With DFT-r2SCAN, we obtain for Ni substituting for Li in ilmenite-type LiNbO3 (R-3) (1 in 8) a net spin magnetisation per cell of 1 Bohr magnetons and a highest spin magnetic moment among all atomic sites of 1.397 Bohr magnetons.
With DFT-PBEsol, we obtain for Ba substituting for Cs in Cs2ThCl6 (Fm-3m) (1 in 8) a net spin magnetisation per cell of 1 Bohr magnetons and a highest spin magnetic moment among all atomic sites of 0.139 Bohr magnetons.
With DD-PBE0, we obtain for the point defect Hf_Gd in monoclinic GdH2O2Cl (P2_1/m) (1 out of 4) (remark: doubtful) a net spin magnetisation per cell of 20 Bohr magnetons and a highest spin magnetic moment among all atomic sites of 6.847 Bohr magnetons.
Calculations on the point defect Fe_Ga (site 3 of 5) in orthorhombic Ga7BAs4Sb4 (Amm2) (1 out of 14) with DFT-r2SCAN (remark: doubtful: the moment doesn't fit the electron count, so bands are partly filled on this k-mesh) yield a net spin magnetisation per cell of 3.593 Bohr magnetons and a highest spin magnetic moment among all atomic sites of 3.203 Bohr magnetons.
With TASK, we obtain for the point defect V_Sc[0] in a sheet of ScInS3 (20-site supercell) a net spin magnetisation per cell of 1 Bohr magnetons.
With DFT-r2SCAN, we obtain for the point defect Sn_i[0] in rhombohedral TiSn3S8 (R-3m) (24-site supercell) (remark: doubtful: the moment doesn't fit the electron count, so bands are partly filled on this k-mesh) a net spin magnetisation per cell of 0.962 Bohr magnetons and a highest spin magnetic moment among all atomic sites of 0.476 Bohr magnetons.
With DFT-PBEsol, we obtain for the point defect Sc_Ba in rhombohedral Ba2LaTaO6 (R-3) (1 out of 8) a net spin magnetisation per cell of 1 Bohr magnetons and a highest spin magnetic moment among all atomic sites of 0.248 Bohr magnetons.
With DFT-PBEsol, we obtain for Mg substituting for Ge in α-PbO2-type GeO2 (Pbcn) (1 in 8) a net spin magnetisation per cell of 2 Bohr magnetons and a highest spin magnetic moment among all atomic sites of 0.204 Bohr magnetons.
Calculations on the point defect Ca_Sn in 4H-tin disulfide (1 out of 8) with rVV10 (remark: doubtful) yield a net spin magnetisation per cell of 0.921 Bohr magnetons and a highest spin magnetic moment among all atomic sites of 0.106 Bohr magnetons.
With DFT-r2SCAN, we obtain for the point defect As_O (next to 2 Ni and 1 W) in wolframite nickel tungstate (1 out of 16) (remark: not the ground state) a net spin magnetisation per cell of 7 Bohr magnetons and a highest spin magnetic moment among all atomic sites of 1.685 Bohr magnetons.
Calculations on the point defect V_As[0] (site 2 of 2) in monoclinic Al5As3Se3 (Pm) (33-site supercell) with DFT (LDA) (remark: doubtful: the moment doesn't fit the electron count, so bands are partly filled on this k-mesh) yield a net spin magnetisation per cell of 0.719 Bohr magnetons and a highest spin magnetic moment among all atomic sites of 0.063 Bohr magnetons.
Calculations on the point defect V_O[0] in trigonal IrCoPbO6 (P312) (27-site supercell) with r²SCAN+rVV10 (remark: doubtful: the cells may be in different spin or electronic states, so their differences needn't come from the stated change) yield a net spin magnetisation per cell of 2.456 Bohr magnetons.
Calculations on the point defect In_Sr in antiferrodistortive STO (1 out of 8) with DFT-PBEsol (remark: doubtful: the cell's symmetry or starting geometry may have kept it from a lower structure) yield a net spin magnetisation per cell of 0.138 Bohr magnetons and a highest spin magnetic moment among all atomic sites of 0.013 Bohr magnetons.
With DFT-r2SCAN, we obtain for the point defect Pb_Ta in double perovskite strontium aluminum tantalate (1 out of 4) (remark: doubtful) a net spin magnetisation per cell of 0.305 Bohr magnetons and a highest spin magnetic moment among all atomic sites of 0.025 Bohr magnetons.
With rVV10, we obtain for the point defect Ge_P in orthorhombic PNF2 (Cmc2_1) (1 out of 8) a net spin magnetisation per cell of 1 Bohr magnetons and a highest spin magnetic moment among all atomic sites of 0.266 Bohr magnetons.
With DFT-PBEsol, we obtain for the point defect V_Ga[0] in monoclinic NaGaAs (C2/m) (36-site supercell) (remark: doubtful) a net spin magnetisation per cell of 0.165 Bohr magnetons and a highest spin magnetic moment among all atomic sites of 0.031 Bohr magnetons.
Calculations on a neutral vanadium interstitial in orthorhombic Ta2NbVO10 (Amm2) (28-site supercell) with SCAN yield a net spin magnetisation per cell of 5 Bohr magnetons and a highest spin magnetic moment among all atomic sites of 1.861 Bohr magnetons.
Calculations on the point defect Be_Si in cubic barium disilicide (doped with 12.5% beryllium) with HSE12 (remark: doubtful) yield a net spin magnetisation per cell of 0.250 Bohr magnetons and a highest spin magnetic moment among all atomic sites of 0.010 Bohr magnetons.
With r²SCAN+D4, we obtain for As substituting for S in InHS (P-1) (1 in 8) a net spin magnetisation per cell of 1 Bohr magnetons and a highest spin magnetic moment among all atomic sites of 0.312 Bohr magnetons.
Calculations on the point defect Cd_Al in hexagonal AgAuAl2O4 (P-6m2) (1 out of 8) with DFT-PBEsol (remark: doubtful) yield a net spin magnetisation per cell of 0.289 Bohr magnetons and a highest spin magnetic moment among all atomic sites of 0.042 Bohr magnetons.
With DFT-r2SCAN, we obtain for the point defect Vac_C[0] (next to 3 Hf and 3 V) in trigonal Hf5VC2N4 (P3m1) (48-site supercell) (remark: doubtful) a net spin magnetisation per cell of 0.012 Bohr magnetons and a highest spin magnetic moment among all atomic sites of 1.480 Bohr magnetons.
With DFT-PBEsol, we obtain for the point defect As_Si (site 2 of 5) in hexagonal GeSi5 (P-6m2) (1 out of 40) (remark: doubtful) a net spin magnetisation per cell of 0.236 Bohr magnetons and a highest spin magnetic moment among all atomic sites of 0.012 Bohr magnetons.
Calculations on a vanadium substitutional on zinc in monoclinic ordered Hg0.6Zn0.4Te (Cm) (1 out of 6) with r²SCAN+D3(BJ)-ATM (remark: doubtful: the moment doesn't fit the electron count, so bands are partly filled on this k-mesh) yield a net spin magnetisation per cell of 2.889 Bohr magnetons and a highest spin magnetic moment among all atomic sites of 2.568 Bohr magnetons.
Calculations on the point defect V_Y[0] in monoclinic ordered YSc0.5Ga0.5N2 (C2/m) (32-site supercell) with r²SCAN+D3(BJ) (remark: doubtful: the moment doesn't fit the electron count, so bands are partly filled on this k-mesh) yield a net spin magnetisation per cell of 2.851 Bohr magnetons and a highest spin magnetic moment among all atomic sites of 0.644 Bohr magnetons.
With WC, we obtain for the point defect C_O (site 3 of 4) in monoclinic monocalcium aluminate (P2_1/m) (doped with 12.5% carbon) a net spin magnetisation per cell of 2 Bohr magnetons and a highest spin magnetic moment among all atomic sites of 0.911 Bohr magnetons.
With MGGAC, we obtain for the point defect V_H[0] in rhombohedral HNiOF (R3m) (28-site supercell) a net spin magnetisation per cell of 15 Bohr magnetons and a highest spin magnetic moment among all atomic sites of 1.834 Bohr magnetons.
Calculations on the point defect Fe_In in fluorite-type PtIn2 (1 out of 16) with TM (remark: doubtful) yield a net spin magnetisation per cell of 2.77 Bohr magnetons.
Calculations on the point defect S_Br (site 2 of 2) in orthorhombic Cs5HBr4 (Fmmm) (1 out of 12) with r²SCAN+D3(BJ) (remark: doubtful: the cell isn't fully relaxed) yield a net spin magnetisation per cell of 1 Bohr magnetons and a highest spin magnetic moment among all atomic sites of 0.789 Bohr magnetons.
With DFT-PBEsol, we obtain for the point defect Bi_Cu in delafossite cuprous aluminate (R-3m) (1 out of 13) a net spin magnetisation per cell of 2 Bohr magnetons.
With PBEsol+U, we obtain for a vanadium substitutional on titanium in orthorhombic potassium metatitanate (Cmcm) (1 out of 6) a net spin magnetisation per cell of 1 Bohr magnetons and a highest spin magnetic moment among all atomic sites of 1.000 Bohr magnetons.
Calculations on the point defect Fe_Ge in ilmenite-type zinc metagermanate (R-3) (1 out of 8) with PBEsol+SOC yield a net spin magnetisation per cell of 2.002 Bohr magnetons, a highest spin magnetic moment among all atomic sites of 1.720 Bohr magnetons and a largest orbital moment magnitude on any atom of 0.010 Bohr magnetons.
With DFT (LDA), we obtain for the point defect Te_I in tetragonal Rb2N3I (P4/mbm) (1 out of 8) a net spin magnetisation per cell of 0.999 Bohr magnetons.